First-principles data

We ran vdW-DF3-opt2 on Mg4S2SeTe in R3m and found that its formation energy is -1.29 eV/atom.

We ran WC on Sc2BaTe4 in No. 66 (remark: doubtful: it includes the strain energy of another functional's geometry) and found that its formation energy is -1.24 eV/atom.

When ZrHfCN in No. 109 is calculated with optB88-vdW, the formation energy is -1.58 eV/atom.

We ran HSE06 on La3K3S3Te2Se in No. 8 and found that its formation energy is -1.93 eV/atom.

When AuMoZr2 in No. 123 is calculated with OFR2, the formation energy is -0.36 eV/atom.

When TiZnGa in P-6m2 is calculated with RPA@r²SCAN, the formation energy is -0.35 eV/atom.

We ran HSE06 on SnFe6Ge in No. 123 and found that its formation energy is -0.05 eV/atom.

When In3AlN2PAs in No. 8 is calculated with HSE06, the formation energy is -0.12 eV/atom.

We ran r²SCAN on InAg3 in Pmmm and found that its formation energy is -0.02 eV/atom.

When SnYLa2N in No. 123 is calculated with SCAN (remark: doubtful: it includes the strain energy of another functional's geometry), the formation energy is -1.17 eV/atom.

When AlGa2InSb4 in No. 160 is calculated with r²SCAN, the formation energy is -0.22 eV/atom.

We ran rSCAN on Al4Se3SCl4 in No. 156 (remark: doubtful: it includes the strain energy of another functional's geometry) and found that its formation energy is -1.40 eV/atom.

When InNb3 in No. 194 is calculated with PET-OMAD-S (machine-learned potential), the formation energy is 0.02 eV/atom.

We ran r²SCAN+D3(BJ) on InSiTe3 in P-31m and found that its formation energy is -0.30 eV/atom.

We ran MACE-MPA-0 (machine-learned potential) on Ni2Nb3Ta in No. 42 and found that its formation energy is -0.20 eV/atom.

We ran LDA on Sn3TiS3Se5 in No. 156 (remark: doubtful: it includes the strain energy of another functional's geometry) and found that its formation energy is -0.54 eV/atom.

We ran r²SCAN+D3(BJ)-ATM on GaY3MgSi in No. 139 and found that its formation energy is -0.45 eV/atom.

When ZnPb3SeTe3 in No. 6 is calculated with WC (remark: doubtful: it includes the strain energy of another functional's geometry), the formation energy is -0.28 eV/atom.

We ran PBEsol on Ga2BaSe4 in No. 66 and found that its formation energy is -1.08 eV/atom.

When tetragonal SiS2 in I-42d is calculated with r²SCAN, the formation energy is -0.76 eV/atom. In experiments on SiS2 (Ibam), the formation enthalpy is -250.6 kJ/mol, or -0.8658 eV/atom (298 K).

We ran PET-OMat-S (machine-learned potential) on Al2GaAgCa in No. 107 and found that its formation energy is -0.35 eV/atom.

When Cu3Te2 in No. 99 is calculated with r²SCAN, the formation energy is -0.04 eV/atom.

We ran optB86b-vdW on CuPtLa2P2 in No. 187 and found that its formation energy is -1.21 eV/atom.

When CdMgSi2P4 in No. 82 is calculated with WC (remark: doubtful: it includes the strain energy of another functional's geometry), the formation energy is -0.32 eV/atom.

We ran r²SCAN on AgAuK2S2 in No. 12 and found that its formation energy is -0.81 eV/atom.

We ran PBEsol on TiTaGe in No. 69 and found that its formation energy is -0.52 eV/atom.

We ran r²SCAN on Ga3Ba4Si5 in No. 156 and found that its formation energy is -0.52 eV/atom.

When GaVZr in No. 139 is calculated with PBEsol, the formation energy is -0.41 eV/atom.

We ran HSE06 on Ga3ScO6 in No. 187 and found that its formation energy is -2.23 eV/atom.

We ran PET-MAD-S 1.6 (machine-learned potential) on Pt8La2SrBa in No. 71 and found that its formation energy is -0.96 eV/atom.

When Mg10ZrHf in No. 12 is calculated with PBEsol, the formation energy is 0.08 eV/atom.

We ran PBEsol+D3 on Sb3O4Br in No. 123 and found that its formation energy is -1.34 eV/atom.